aqueous [CrCl4(H2O)2]⁻ (octahedral, quartet) was studied in ωB97M-V/SMD//B3LYP-D4 with no outer waters, where its minimum chromium–chlorine Wiberg bond index equals 0.49, its max Wiberg BO for Cr–Cl bonds equals 0.59 and its Wiberg bond index between chromium and the aqua ligand equals 0.25.